According to DFT-r2SCAN, Chevrel-phase SnMo₆Se₈ has an atomic volume of 21.3 Å^3/atom. According to DFT-r2SCAN, NdMnSi₂ (Cmcm, no. 63) has a modulus of elasticity in shear of 68 GPa and a tensile modulus of 161 GPa. At the DFT-r2SCAN level, Ca₂Ir₂Ge (Immm, no. 71) shows an atomic volume of 20.4 Å^3/atom. According to r²SCAN+U, SrNiF₄ (Cmc2₁, no. 36) has a modulus of elasticity in shear of 31 GPa and a tensile modulus of 82 GPa. According to DFT-r2SCAN, Fe₃GaAl₂ (P4/mmm, no. 123) has a formation energy of -0.20 eV/atom. According to DFT-r2SCAN, wurtz-stannite Li₂CdGeO₄ has a bulk modulus of 83 GPa. At the DFT-r2SCAN level, the Fe₃Au (111) surface (P4/mmm, no. 123) shows a surface energy per unit area of 1.82 J/m^2. According to r²SCAN+rVV10, AgCdGaTe₃ (Cm, no. 8) has a mass per unit volume of 5.88 g/cm^3, a decomposition energy (negative if stable) of 22 meV atom⁻¹ and an atomization energy per atom of 2.86 eV/atom. At the DFT-r2SCAN level, the CsMgH₃ (101̄4) surface (R3̄m, no. 166) shows a surface energy per unit area of 0.31 J/m^2. According to PBEsol+DMFT at 600 K with a fixed double counting, L10 FeNi has a smaller of the magnetic-ion shares of the valence and conduction band edge states in DMFT, taken as 0 when no gap exists or a wide band sets it of 0.00 % and an average long-lived magnetic moment of the Fe atoms from DMFT of 2.19 μB. According to DFT-HSE06, BiGaO₄ (Cmmm, no. 65) has an atomic volume of 11.6 Å^3/atom. At the DFT-r2SCAN level, K₃PO₄ (TKP) (Pnma, no. 62) shows a bulk modulus of 43 GPa. At the DFT-r2SCAN level, La2ZnPtO6 (P21/c) shows a formation energy of -2.46 eV/atom. At the r²SCAN+U level, inverse spinel diiron nickel tetraoxide (Imma, no. 74) shows a net magnetisation per magnetic atom with non-collinear spins allowed of 0.67 μB. At the diffusion Monte Carlo on cohesion (with LDA's fixed nodes) level, SrCaAl2Si2N6 (P1) shows an E_coh (DMC) of 5.52 eV/atom. At the r²SCAN+U level, Cu5O2(AsO4)2 (P-1) shows a bulk modulus of 68 GPa.